Calculated properties

[hybrid DFT (HSE06)] copper(I) nitride (Pm-3m, cubic), Cu-site Cr (Cr_Cu), dopant: Cr, 2.08%: computed largest gap near EF = 0.629 eV, computed energy gap between occupied and unoccupied states = 0.629 eV, total spin magnetic moment of the cell = 5 Bohr magnetons [measured: undoped Cu3N (anti-ReO3, Pm-3m): optical gap 1.92 eV (UV-vis absorption)]
[DFT (PBEsol)] BaVNiP2 (I-4m2) (remark: without LO-TO splitting): highest-frequency Γ mode without LO–TO splitting = 419 1/cm